First-principles data

formula	symmetry	system	functional	remark	result
zinc-blende BP	-	Ga-for-B substitution (Ga_B), neutral, 1e20 defects/cm³	PBEsol (partly with r2SCAN force constants) + T-matrix and Boltzmann transport	the same calculation in r2SCAN missed its lab check	lattice thermal conductivity at 200 K 267 W/(m K); lattice thermal conductivity at 400 K 128 W/(m K); lattice thermal conductivity at 600 K 90.3 W/(m K)
bare Si(100) slab with p(2×2) dimer buckling	-	C atom (in C5H7O; bonded to H and 2 C) of reacted acetylacetone (enol) (split into C5H7O (on Si) and OH (on Si)), coverage 0.85 per nm²	HSE06 ΔSCF on r2SCAN+rVV10 geometries	not checked against measurements; other products may be lower; less sure, as electrons probably drifted into a level that the hole pulls down	core-level C 1s binding-energy shift (relative to C bonded to H and 2 C in gaseous Hacac) -0.30 eV
α-quartz SiO2	-	B–vacancy complex (B_Si–Vac_O), charge 0, C1 symmetry, local vibrational mode: the highest of 4, mainly a stretch of O-B	RPBE at r2SCAN's lattice	its lab check passed, but had no case like this	harmonic wavenumber 1328 cm-1
polar orthorhombic (Pca21) HfO2 with Y on 12.5% of the cation sites and compensating vacancies on 3.12% of the O sites	-	stress-free, one quasi-random Hf28Y4O62 cell, single domain, axis 1 the long one and 3 along the polarization as counted from fluorite	hybrid DFT (HSE06)	not checked against measurements	elastic constant C44 80 GPa; elastic constant C55 59 GPa; elastic constant C66 103 GPa
hydroxylated (0001) surface of α-Al2O3 at a bridging OH coverage of 15.3 nm⁻²	-	band of the O-H stretch of weakly hydrogen-bonded OH bonded to two Al (2 modes per cell) at the reacting site after the step O-H* + O-MoF5* → (O)2MoF4* + HF (earlier: MoF6 binds at O-H and loses F as HF), 1.4 nm² cell	rev-vdW-DF2	such values missed their lab check in r2SCAN+rVV10; the product may have lower forms	harmonic wavenumber (intensity-weighted mean) 3662 cm-1
reaction CH2CHCH2* + O* → CH2CHCH* + OH* on the Mo(110) surface	-	-	harmonic transition-state theory on optB88-vdW//rev-vdW-DF2	the same calculation in rev-vdW-DF2 missed its lab check on barriers	log10 of the forward rate constant in s⁻¹ (200 °C, per site at unit coverages) -1.1; log10 of the forward rate constant in s⁻¹ (300 °C, per site at unit coverages) 1.4; log10 of the forward rate constant in s⁻¹ (400 °C, per site at unit coverages) 3.2; log10 of the backward rate constant in s⁻¹ (300 °C, per site at unit coverages) 7.9
SnF4 (bulk)	I4/mmm	etch reaction SnF4(s) + 3 CH3SH(g) → SnF(SCH3)3(g) + 3 HF(g)	r2SCAN+rVV10	-	overall reaction energy per atom removed 1.56 eV
amorphous HfO2 surface with an OH density of 6.7 nm⁻²	-	reaction O-H* + Ru(EtCp)2 → O-Ru(EtCp)* + EtCpH (Ru(EtCp)2 = bis(ethylcyclopentadienyl)ruthenium) at a full inhibitor layer of butanethiol (bound by BuSH + OH* → C4H9S* + H2O; 3.3 per nm²), 1.19 nm² cell	optB88-vdW//r2SCAN+rVV10	not checked against measurements; one patch of a glass that a learned potential made	reaction energy (from the separated reactants to the adsorbed products) 0.11 eV
amorphous indium-gallium oxide (3:1 In:Ga)	-	In atom (neighbours O at 2.08, 2.11, 2.16, 2.17 and 2.30 Å; nearest metal In at 3.33 Å; 2.34 Å from the defect) at an O vacancy (charge +1; the missing O was bonded to 3 In; nearest metals In at 2.1 Å, In at 2.3 Å, In at 2.4 Å, In at 2.8 Å and Ga at 3.7 Å)	LAK on r2SCAN geometries	a learned potential made the glass; it may ionize in a larger cell; this form is never the stable one in HSE06	net s spin on the atom (in its PAW sphere) 0.021 electrons; net p spin on the atom (in its PAW sphere) 0.018 electrons; net d spin on the atom (in its PAW sphere) 0.006 electrons
Pd single atom + V_S(top) + V_S(bottom), nearest pair, in free-standing 1T-PtS2 monolayer	-	-	HSE06+rVV10 on r2SCAN+rVV10 geometries	not checked against measurements; the empty opening is metastable	barrier to pass through the sheet from where it lands 2.56 eV
InGaZnO4	P2/m	Ga on Zn's site next to a vacancy of Zn, with its cations ordered, in its lowest form at each charge	DFT (r2SCAN)	not checked against measurements	relaxation volume (charge -1, Fermi level at the valence band top) -4.0 Å³; relaxation volume (charge -1, Fermi level at the conduction band bottom) -7.2 Å³; slope of the formation energy with tensile biaxial strain in the (001) plane (charge -1, Fermi level at the valence band top) -33 meV/%; slope of the formation energy with tensile strain under uniaxial stress along [100] (charge -1, Fermi level at the valence band top) -3 meV/%
self-trapped holes (peroxide, charge state +2) in amorphous In-Zn-O (In:Zn = 5:1)	-	on atoms within a few Å of an O site at the top of the valence band, originally bonded to Zn at 1.94 Å, In at 2.08 Å, In at 2.11 Å, Zn at 2.18 Å	DFT (r2SCAN)	a learned potential made the glass; not checked against measurements, and a related check on crystals missed; one site in one model	transition level below conduction band (+2/0) 0.88 eV; transition level above valence band (+2/0) 0.05 eV